crystal  space group  case  method  result
SrIrInGa  R3m, rhombohedral  Ir-193 Mossbauer data  r²SCAN  iridium isomer shift referenced to metallic iridium 0.42 mm/s
Ho$_2$Rh$_3$Sn$_5$  Cmc2$_1$, orthorhombic  -  r²SCAN  compression modulus 112 GPa
Ca$_2$Fe(BO$_3$)$_2$  C2/m, monoclinic  -  r2SCAN+U  principal EFG component V$_{zz}$ at the Ca site -0.75 ×10²¹ V/m²; asymmetry parameter of the electric field gradient at Ca 0.39; magnitude of the Ca quadrupole coupling constant 0.736 MHz; Ca NQR frequency ν$_{NQR}$ (highest line) 0.155 MHz; principal EFG component V$_{zz}$ at the Fe site 19.1 ×10²¹ V/m²; asymmetry parameter of the electric field gradient at Fe 0.58
Ni$_3$Cu  P6$_3$/mmc, hexagonal  -  r²SCAN  principal EFG component V$_{zz}$ at the Ni site 0.16 ×10²¹ V/m²; asymmetry parameter of the electric field gradient at Ni 0.95; magnitude of the Ni quadrupole coupling constant 0.625 MHz; Ni NQR frequency ν$_{NQR}$ (highest line) 0.356 MHz; principal EFG component V$_{zz}$ at the Cu site -1.07 ×10²¹ V/m²; asymmetry parameter of the electric field gradient at Cu 0.00
CsVMo$_2$O$_8$  P$\bar{3}$m1, trigonal  -  HSE06  size of the largest magnetic moment inside any vanadium atomic sphere 1.50 Bohr magnetons
Ba$_3$FeRhO$_6$  R$\bar{3}$c, rhombohedral  -  r2SCAN+U  m$_e$* in the ab plane 30 mₑ; effective electron mass in the c direction 36 mₑ
Sc$_5$Zr$_3$  Cmmm, orthorhombic  -  r²SCAN  absorption cross section per unit volume of a small sphere in water from 400 to 700 nm 19 μm²/μm³; absorption cross section per unit volume of a small sphere in water from 700 to 1350 nm 5.6 μm²/μm³
La3AgN  Pnma  -  r2SCAN+rVV10  formation energy per atom -0.8 eV per atom
La$_5$Ni$_2$Ge  I4/mcm, tetragonal  -  r²SCAN  interband part of Im ε(ω) at a photon energy of 3 eV 12; interband part of Im ε(ω) at a photon energy of 5 eV 5.8
Zr$_6$Rh$_5$Cu  Immm, orthorhombic  -  r²SCAN  minimum Zr–Rh interatomic distance 2.80 angstrom; minimum Zr–Cu interatomic distance 2.84 angstrom
Rh$_3$Ir$_2$Pt$_4$  C2/m, monoclinic  -  r²SCAN  L* 91; colour parameter a* -1; colour coordinate b* 3; C*$_{ab}$ 3
Rb4GeO4  P21/c  -  r²SCAN  band gap pressure coefficient 165 meV/GPa; calculated band-gap deformation potential dE_g/d ln V -4.69 eV; calculated direct-gap volume deformation potential a$_V$ -4.60 eV; bulk modulus B 28.5 GPa